First-principles data

formula; case; functional; remark; result
isolated slab with 6 metal-atom layers built from bulk P21/c Hf0.5Zr0.5O2 in the (-111) orientation; Hf and Zr in alternate planes, bare, doped with 2 La for Hf and 1 O vacancy per 44 Å² cell, dopants in the middle layers; PBEsol on r2SCAN+rVV10 geometries; not checked against measurements; "reaction energy for La doping that consumes hexagonal La2O3 and yields monoclinic HfO2 0.893 eV per La; absolute value of the change in the vacuum potential jump on dopant incorporation 0.29 eV"
isolated slab with 6 metal-atom layers built from bulk P21/c HfO2 in the (-111) orientation; bare, doped with 1 La for Hf and 1 interstitial H per 44 Å² cell, dopants in the middle layers; r2SCAN on r2SCAN+rVV10 geometries; not checked against measurements; "ΔE_sol (host + hexagonal La2O3 + H2O → doped host + monoclinic HfO2) 1.089 eV per La; absolute value of the change in the vacuum potential jump on dopant incorporation 0.63 eV"
substrate-free ZrO2 film 6 cation layers thick, cut parallel to the (101) plane of the tetragonal P42/nmc crystal; hkl for a 3.6 × 3.6 × 5.2 Å cell, bare, 2 × (Zr → La) and 1 V_O per 45 Å² cell, dopants mid-slab; r2SCAN+rVV10; "not checked against measurements; the doped film is only metastable"; "reaction energy for La doping that consumes hexagonal La2O3 and yields monoclinic ZrO2 0.147 eV per La; absolute value of the change in the vacuum potential jump on dopant incorporation 0.49 eV"